DFT (LDA) predicts that Sb substituting for Mo in W2TiMoS8 (P3m1) (1 in 4) (remark: doubtful: it includes the strain energy of another functional's geometry) has a substitution energy E_sub of 5.90 eV. DFT-HSE06 gives substitutional hafnium on the tungsten site (Hf_{W}) in rhombohedral Zr2W2C3 (No. 166) (1 in 8) a substitution energy E_sub of -0.76 eV. DFT-HSE06 gives substitutional tin on the indium site (Sn_{In}) (12-fold site) in tetragonal CeIrIn5 (No. 123) (1 in 20) (remark: doubtful: it includes the strain energy of another functional's geometry) a substitution energy E_sub of 0.10 eV. PET-OMAD-S (machine-learned potential) predicts that Pd substituting for Ag (next to 10 Ag and 2 Ni) in NiAg8 (I4/mmm) (1 in 24) has a substitution energy E_sub of -0.21 eV. DFT-HSE06 predicts that substitutional bismuth on the cadmium site (Bi_{Cd}) in sphalerite-type CdSe (1 in 16) (remark: doubtful: it includes the strain energy of another functional's geometry) has a substitution energy E_sub of 2.67 eV. DFT-HSE06 gives substitutional antimony on the germanium site (Sb_{Ge}) in hexagonal GeSi2 (No. 194) (1 in 12) (remark: doubtful: it includes the strain energy of another functional's geometry) a substitution energy E_sub of 1.20 eV. MACE-MPA-0 (machine-learned potential) gives substitutional manganese on the copper site (Mn_{Cu}) in tetragonal NbMo4Pt2Cu (No. 115) (1 in 4) a substitution energy E_sub of -0.50 eV. DFT-HSE06 gives substitutional zinc on the aluminum site (Zn_{Al}) (13-fold site) in trigonal IrAl2 (No. 157) (1 in 36) (remark: doubtful: it includes the strain energy of another functional's geometry) a substitution energy E_sub of 0.88 eV. AM05 predicts that substitutional iodine on the selenium site (I_{Se}) (site 3 of 5) in triclinic Pb2Sn4SSe5 (No. 1) (1 in 10) (remark: doubtful: it includes the strain energy of another functional's geometry) has a substitution energy E_sub of 0.78 eV. DFT-r2SCAN predicts that substitutional palladium on the lithium site (Pd_{Li}) in monoclinic RbLiMoO4 (No. 9) (1 in 4) has a substitution energy E_sub of 4.81 eV. DFT-HSE06 predicts that substitutional indium on the silver site (In_{Ag}) in tetragonal Pd2AgSe4 (No. 141) (1 in 4) has a substitution energy E_sub of -0.45 eV. HSE06+D3(BJ) predicts that Se substituting for S (site 3 of 8) in NbWS4 (R3m) (1 in 24) has a substitution energy E_sub of 0.55 eV.